Calculated properties

- Y4AlS3 (space group Cmmm, no. 65), neutral Y monovacancy (next to 2 Al and 4 S), 32-atom cell: r2SCAN meta-GGA near-Fermi-level density of states (DOS, window half-width ≈ 0.4 eV) 0.342 states/eV per atom
- Sc2CuGa2 (space group P4/mbm, no. 127), neutral Cu monovacancy, 30-atom cell: r2SCAN meta-GGA near-Fermi-level density of states (DOS, window half-width ≈ 0.4 eV) 0.594 states/eV per atom
- LaNi2GeN (space group C2/c), neutral Ni vacancy, 30-atom cell: r2SCAN+rVV10 near-Fermi-level density of states (DOS, window half-width ≈ 0.4 eV) 0.605 states/eV per atom
- CsCoCl3 (space group P63/mmc, no. 194), Cu atom occupying a Co lattice site, 16.7% Cu: DFT (PBEsol) near-Fermi-level density of states (DOS, window half-width ≈ 0.4 eV) 0.641 states/eV per atom, spin polarisation of the electronic states near the Fermi level -76.39 %, total spin magnetic moment of the cell 16 μ_B, maximum atom-resolved spin moment 2.474 μ_B
- TiWCo4 (space group P-6m2, no. 187), Sc atom occupying a Ti lattice site, 1 in 6: r2SCAN+rVV10 near-Fermi-level density of states (DOS, window half-width ≈ 0.4 eV) 1.113 states/eV per atom, spin polarisation of the electronic states near the Fermi level -28.75 %, total spin magnetic moment of the cell 40.43 μ_B, maximum atom-resolved spin moment 1.781 μ_B
- Ca3RhGa3Ge2 (space group P-62m, no. 189), neutral antisite Ge on the Ga sublattice, 27-atom cell: DFT (PBEsol) near-Fermi-level density of states (DOS, window half-width ≈ 0.4 eV) 0.420 states/eV per atom
- anti-CdI2-type Ti2O: DFT-LDA near-Fermi-level density of states (DOS, window half-width ≈ 0.4 eV) 0.429 states/eV per atom
- Ti5C4N (space group R-3m, no. 166), Cl atom occupying a C lattice site (site 2 of 2), 1 in 16: HSE12 near-Fermi-level density of states (DOS, window half-width ≈ 0.4 eV) 0.183 states/eV per atom
- NbPt6In (space group P4/mmm, no. 123), neutral C interstitial, 32-atom cell: DFT (PBEsol) near-Fermi-level density of states (DOS, window half-width ≈ 0.4 eV) 0.598 states/eV per atom
- PtPd4InGe (space group P4/mmm, no. 123): HSE06 hybrid DFT near-Fermi-level density of states (DOS, window half-width ≈ 0.4 eV) 0.277 states/eV per atom
- FeCo11Ni3Cu3 (space group Cm), close pair: DFT (PBEsol) near-Fermi-level density of states (DOS, window half-width ≈ 0.4 eV) 0.980 states/eV per atom, spin polarisation of the electronic states near the Fermi level -50.96 %, total spin magnetic moment of the cell 43.67 μ_B, maximum atom-resolved spin moment 2.423 μ_B, defect–defect interaction energy (negative if attractive) 0.107 eV
- YPtSn (space group P31m, no. 157): HSE06 hybrid DFT near-Fermi-level density of states (DOS, window half-width ≈ 0.4 eV) 0.269 states/eV per atom
- BaSr2Ga2Al3 (space group P63/mmc, no. 194): HSE06 hybrid DFT near-Fermi-level density of states (DOS, window half-width ≈ 0.4 eV) 0.317 states/eV per atom
- Ta7Si (space group I4/mmm, no. 139): BEEF-vdW near-Fermi-level density of states (DOS, window half-width ≈ 0.4 eV) 0.961 states/eV per atom
- Ti4MoRu3 (space group P4/mmm, no. 123), Hf atom occupying a Ti lattice site (next to 8 Ru), 1 in 16: MS-PBEl near-Fermi-level density of states (DOS, window half-width ≈ 0.4 eV) 0.550 states/eV per atom
- NbMo6 (space group R-3), neutral O interstitial, 35-atom cell: HSE06 hybrid DFT near-Fermi-level density of states (DOS, window half-width ≈ 0.4 eV) 0.456 states/eV per atom
- CaScPt2Ga2 (space group P-3m1, no. 164), Mg atom occupying a Sc lattice site, 1 in 6: r2SCAN meta-GGA near-Fermi-level density of states (DOS, window half-width ≈ 0.4 eV) 0.521 states/eV per atom
- LaIrCoSi2 (space group I-4m2, no. 119), Ni atom occupying a Co lattice site, 1 in 5: DFT (PBEsol) near-Fermi-level density of states (DOS, window half-width ≈ 0.4 eV) 0.603 states/eV per atom
- Ag3GaBi3S8 (space group R-3m, no. 166), neutral native Ag interstitial, 30-atom cell: r2SCAN+D3(BJ)+SOC near-Fermi-level density of states (DOS, window half-width ≈ 0.4 eV) 0.210 states/eV per atom
- MgV4O10 (space group Amm2, no. 38), Ti atom occupying a vanadium lattice site (9-fold site), 1 in 12: r2SCAN meta-GGA near-Fermi-level density of states (DOS, window half-width ≈ 0.4 eV) 0.176 states/eV per atom, spin polarisation of the electronic states near the Fermi level 90.56 %, total spin magnetic moment of the cell 5 μ_B, maximum atom-resolved spin moment 0.669 μ_B
- W2Cu5Pt7Ni2 (space group I-42m, no. 121): TASK near-Fermi-level density of states (DOS, window half-width ≈ 0.4 eV) 0.622 states/eV per atom
- Y2MnSi2 (space group C2/m, no. 12): r2SCAN meta-GGA near-Fermi-level density of states (DOS, window half-width ≈ 0.4 eV) 0.403 states/eV per atom, maximum atom-resolved spin moment 3.594 μ_B
- Hf3ZrC4 (space group P4/mmm, no. 123), neutral C monovacancy (next to 5 Hf and 1 Zr), 32-atom cell: HSE06 hybrid DFT near-Fermi-level density of states (DOS, window half-width ≈ 0.4 eV) 0.144 states/eV per atom
- BaCuZn2 (space group R-3m, no. 166), neutral C interstitial, 32-atom cell: BEEF-vdW near-Fermi-level density of states (DOS, window half-width ≈ 0.4 eV) 0.583 states/eV per atom